Computed values

Task: estimate the PBEsol result for TaTiSi (space group I4/mmm).
Answer: ΔHf -0.63 eV per atom

Task: estimate the LDA result for LiNi4Sb (space group F-43m).
Answer: ΔHf -0.14 eV per atom

Q: What does r2SCAN+rVV10 give for AgCu2Sn2 (space group P-6m2)?
A: The ΔHf is 0.27 eV per atom.

Task: estimate the PET-OMAD-S (machine-learned potential) result for Ca2Ge2PAs3 (space group C2).
Answer: ΔHf -0.49 eV per atom

Task: estimate the r2SCAN result for trimanganese silicide (space group Pm-3n) (remark: doubtful).
Answer: ΔHf -0.05 eV per atom
Experiment gives Mn3Si (Fm-3m) a formation enthalpy of -103 kJ/mol (298 K).

Q: What does PBEsol give for WNb2Si2 (space group P4/mbm)?
A: The ΔHf is -0.56 eV per atom.

Task: estimate the HSE06 result for Ca2Sn3Al (space group Cm).
Answer: ΔHf -0.39 eV per atom

Task: estimate the LDA result for Na2MgZrTe4 (space group P2/m).
Answer: ΔHf -0.90 eV per atom

Task: estimate the HSE06 result for Sc2MnRu2Sn (space group P-3m1).
Answer: ΔHf -0.57 eV per atom

Task: estimate the r2SCAN result for CsRbCaBrI3 (space group Imm2).
Answer: ΔHf -2.03 eV per atom

Q: What does r2SCAN give for Cs2TlVSe4 (space group I-42m)?
A: The ΔHf is -1.08 eV per atom.

Q: What does PBEsol give for LaAu4 (space group I4/mmm)?
A: The ΔHf is -0.55 eV per atom.

Q: What does r2SCAN+rVV10 give for AgV2Ga4 (space group I4/mmm)?
A: The ΔHf is -0.09 eV per atom.

Task: estimate the PBEsol result for La4Lu2O9 (space group P3m1).
Answer: ΔHf -3.45 eV per atom

Task: estimate the MS-B86bl result for In2Ga2NSb3 (space group P3m1) (remark: doubtful: it includes the strain energy of another functional's geometry).
Answer: ΔHf 0.29 eV per atom

Task: estimate the HSE06 result for BaPt2B2C (space group I4/mmm) (remark: doubtful: it includes the strain energy of another functional's geometry).
Answer: ΔHf -0.42 eV per atom

Task: estimate the r2SCAN result for GaAl2B2N5 (space group Imm2).
Answer: ΔHf -1.09 eV per atom

Q: What does RPA@r2SCAN give for Ti2Ir (space group I4/mmm)?
A: The ΔHf is -0.72 eV per atom.

Q: What does r2SCAN give for CaRu2SiP (space group I4mm)?
A: The ΔHf is -0.94 eV per atom.

Q: What does SCAN+rVV10 give for Ba2NaIn (space group Fm-3m)?
A: The ΔHf is -0.31 eV per atom.

Task: estimate the AM05 result for ScZr4Cd (space group Cmmm) (remark: doubtful: it includes the strain energy of another functional's geometry).
Answer: ΔHf -0.06 eV per atom

Task: estimate the r2SCAN result for Li3PTeSe3 (space group Cm).
Answer: ΔHf -0.81 eV per atom

Task: estimate the LDA result for In3Si2Bi2 (space group C2/m).
Answer: ΔHf 0.19 eV per atom

Task: estimate the PBEsol result for TaNiGe (space group P-6m2).
Answer: ΔHf -0.37 eV per atom